r2SCANh gives InGa₂AlSb₃As (space group Amm2) a computed E_g of 0.7 eV.

r²SCAN gives Hf₂Ti₂SSe₇ (space group P3m1) (remark: doubtful: the gap is so narrow that the bands may be crossed or inverted) a computed E_g of 0.0 eV.

AM05 predicts that δ′-Ti₂N (space group I4₁/amd) (ε_biax = +2% in the (001) plane, all other strains zero) has a computed E_g of 0.0 eV.

HISS predicts that InAl₃As₄ (space group Pmm2) has a computed E_g of 2.2 eV.